## gaseous ScCl2(NMe2)⁻, doublet, anion of: dichloro(dimethylamido)scandium
ωB97X-D3(BJ) results
centre-to-ligand Sc–Cl distance: 2.419 angstrom
d(Sc–N): 2.041 angstrom
Cl–Sc–Cl valence angle: 128 degrees
angle Cl-Sc-N: 116 degrees